Calculated properties

[r2SCAN+rVV10] ferroelectric Pca2_1 Hf₀.₅Zr₀.₅O₂(001) film sandwiched between Zr(0001) electrodes under short-circuit conditions, 8 cation planes thick, ordered alloy, hcp Zr strained to fit the film, abrupt single-domain model, polarization counted from cubic fluorite, polarized from bottom to top, with one O moved from the film's outermost layer into the electrode at the bottom interface, one per 79 Å², neutral cell (remark: not checked against measurements; the electrode is strained by up to 6.6%; an electrode reconstructed): defect-induced change in total Bader electron population of the bottom electrode's host atoms = -0.54, electron donation from the defect to the top electrode (TE) atoms by Bader partitioning = -0.03, Bader charge on the moved O atom = -1.49 e, insertion depth of the moved O relative to the first metal plane of the electrode = 1.57 Å